First-principles data

We ran r²SCAN+rVV10 on an isolated Fe adatom at the A-type step (square microfacet) of Ir(111) and found that its adsorption energy difference between the foot of the step and the terrace (step minus terrace, negative if the step is favored) is -1.214 eV. When a single Bi adatom at an A step (with a square microfacet) of Al(111) is calculated with RPBE, the adsorption energy difference between the foot of the step and the terrace (step minus terrace, negative if the step is favored) is -0.266 eV. We ran RPBE on a single Sn adatom at a close-packed step of V(110) and found that its adsorption energy difference between the foot of the step and the terrace (step minus terrace, negative if the step is favored) is -0.696 eV. When a single Sb adatom at an A step (with a square microfacet) of Cu(111) is calculated with RPBE, the adsorption energy difference between the foot of the step and the terrace (step minus terrace, negative if the step is favored) is -0.779 eV.